Calculated properties

| Formula | Symmetry | Functional | Correction by AFQMC to the cohesive energy [eV per atom] |
|---|---|---|---|
| tetragonal BaO4Te | I4_1/a | AFQMC on cohesion (against r2SCAN) | -0.03 |
| orthorhombic BeCaLi2N2 | Pnnm | AFQMC on cohesion (against r2SCAN) | -0.08 |